Computed values

WPtSe4 in P2/m, no. 10, at a pressure of 1.5 GPa by LDA (VWN) → DOS within ~0.2 eV of E_F 0.560 states/eV per atom
NbW2C2N in P3m1, no. 156, +3% (0001) biaxial strain, out-of-plane dimension fixed by WC → DOS within ~0.2 eV of E_F 0.243 states/eV per atom
IrCoAl2 in P21 by DFT-PBE → DOS within ~0.2 eV of E_F 0.600 states/eV per atom
ordered Zr0.25Ti0.75Si in Pm, no. 6, biaxially strained by +1.2% in the (001) plane by DFT (LDA) → DOS within ~0.2 eV of E_F 0.311 states/eV per atom